[PBEsol] Ba4Ca4GaSn3 (P1): formation energy = -0.44 eV/atom
[PBEsol] Ru-Cu-Co compound Ru2Cu2Co (Immm, orthorhombic): formation energy = 0.25 eV/atom
[PET-OMAD-S (machine-learned potential)] Y-Zn-Al compound Y2ZnAl3 (P3m1, trigonal): formation energy = -0.50 eV/atom
[PBEsol] K2HfBrI5 (I4mm, tetragonal): formation energy = -1.42 eV/atom
[PET-MAD-S 1.6 (machine-learned potential)] rhombohedral AlF3: formation energy = -3.88 eV/atom [expt.: formation enthalpy = -1504 kJ/mol, or -3.897 eV/atom (298 K)]
[MS-PBEl] titanium cobalt hydride Ti2CoH2 (I4/mmm, tetragonal): formation energy = -0.44 eV/atom
[r2SCAN] TaV3Nb2Ru2 (Fmmm): formation energy = -0.23 eV/atom
[AM05] Sr-Pt-Cu compound SrPt3Cu2 (P6/mmm, hexagonal): formation energy = -0.47 eV/atom
[PBEsol] Ag2ZnSnS2Se2 (Fmm2, orthorhombic): formation energy = -0.34 eV/atom
[LDA] lithium tin arsenide LiSnAs (R-3m, rhombohedral) (remark: doubtful: it includes the strain energy of another functional's geometry): formation energy = -0.39 eV/atom
[r2SCAN] ordered AuGaSe0.5S1.5 (Cm, monoclinic): formation energy = -0.46 eV/atom
[SG4] ordered Mg0.5Zn0.5BeSe2 (I-4, tetragonal): formation energy = -0.79 eV/atom
[SCAN] yttrium scandium indium nitride YSc4InN6 (P-3m1, trigonal) (remark: doubtful: it includes the strain energy of another functional's geometry): formation energy = -1.75 eV/atom
[HSE06] potassium magnesium cadmium antimonide KMg2Cd2Sb3 (R-3m, rhombohedral): formation energy = -0.44 eV/atom
[r²SCAN+D3(BJ)-ATM] CsRbLi2Hg2Se4 (Cmm2) (remark: doubtful: it includes the strain energy of another functional's geometry): formation energy = -1.04 eV/atom
[LDA] ordered Mg0.2Cd0.2Zn0.6S (R3m, rhombohedral) (remark: doubtful: it includes the strain energy of another functional's geometry): formation energy = -0.94 eV/atom
[r2SCAN] ordered Ba2ZnSb1.5P0.5 (Cm, monoclinic): formation energy = -1.07 eV/atom
[LDA] InB3As4 (Cm, monoclinic) (remark: doubtful: it includes the strain energy of another functional's geometry): formation energy = 0.19 eV/atom
[r²SCAN+rVV10] NbWSe2Te2 (P3m1, trigonal): formation energy = -0.52 eV/atom
[r²SCAN+D3(BJ)-ATM] tantalum niobium molybdenum phosphide TaNb2MoP4 (Pmm2, orthorhombic): formation energy = -1.01 eV/atom
[HSE06] La-Y-Au-Ag compound La5YAu4Ag2 (I4mm, tetragonal): formation energy = -0.64 eV/atom
[PBEsol] hafnium titanium tungsten silicide HfTiWSi6 (P2, monoclinic): formation energy = -0.57 eV/atom
[r2SCAN] Rh3CoGa2 (P2/m): formation energy = -0.50 eV/atom
[r2SCAN] scandium chromium indium sulfide Sc6Cr2InS3 (C2/m, monoclinic) (remark: not the ground state): formation energy = -1.00 eV/atom
[r2SCAN] hafnium niobium iridium oxide Hf2NbIrO8 (Cmm2, orthorhombic): formation energy = -2.91 eV/atom
[HSE06] Ga4AlAsP4 (R3m) (remark: doubtful: it includes the strain energy of another functional's geometry): formation energy = -0.54 eV/atom
[LDA] SnI2 (R-3m): formation energy = -0.84 eV/atom [expt.: SnI2 (C2/m): formation enthalpy = -34.3 kcal/mol (298 K)]
[r2SCAN] ZrSeS4 (P2/m, monoclinic) (remark: doubtful: it includes the strain energy of another functional's geometry): formation energy = -0.71 eV/atom
[PET-MAD-S 1.6 (machine-learned potential)] RbSnSe2F (P2_1/m, monoclinic): formation energy = -1.46 eV/atom
[r²SCAN+D3(BJ)] NaBC (P6_3/mmc, hexagonal): formation energy = -0.17 eV/atom
[r2SCAN] Ba2N2Cl (C2/c, monoclinic): formation energy = -1.44 eV/atom
[PBEsol] WPt5 (R32): formation energy = -0.18 eV/atom